DFT results

YAg6F12 [R-3] by r²SCAN → electric field gradient (EFG) V_zz at silver nuclei 6.64 ×10²¹ V/m², quadrupole asymmetry parameter for silver 0.51, electric field gradient (EFG) V_zz at yttrium nuclei 4.04 ×10²¹ V/m², quadrupole asymmetry parameter for yttrium 0.00
TiCrAgS₄ [No. 8] by r²SCAN shifted to the HSE06 gap → n (E ∥ b, λ = 589 nm) 3.22, RI at 589 nm (vibration direction 53° from a) 3.34, refractive index at 28° from [001] at a wavelength of 589 nm 4.17
Pt₆Mg₂B [No. 123] by r²SCAN → volume-specific absorption cross-section σ_abs/V of a small sphere in H₂O (400–700 nm) 15 μm²/μm³, volume-specific absorption cross-section σ_abs/V of a small sphere in H₂O (700–1350 nm) 2.5 μm²/μm³
NbTa₂Ti₅ [No. 42] by r²SCAN → interband ε_2 at 0.5 eV 90, interband ε_2 at 0.75 eV 69, interband ε_2 at 1 eV 48, interband ε_2 at 1.25 eV 30, interband ε_2 at 1.5 eV 23, interband ε_2 at 2 eV 18